monoclinic Ni3Al4O9 (C2/m) by DFT-r2SCAN => mass per unit volume 4.74 g/cc, ΔE vs. competing phases 26 meV per atom, cohesive energy per atom 5.86 eV atom⁻¹
ScGa3O6 (R3) by DFT-r2SCAN => mass per unit volume 5.73 g/cc, ΔE vs. competing phases 48 meV per atom, cohesive energy per atom 5.44 eV atom⁻¹
tetragonal ScTiN2 (I4_1/amd) by DFT-r2SCAN => mass per unit volume 4.86 g/cc, ΔE vs. competing phases 26 meV per atom, cohesive energy per atom 6.61 eV atom⁻¹, DOS at EF 0.33 per eV per atom
CsHf4N5 (P63/mmc) by r2SCAN+rVV10 => mass per unit volume 11.07 g/cc, cohesive energy per atom 6.78 eV atom⁻¹, DOS at EF 0.15 per eV per atom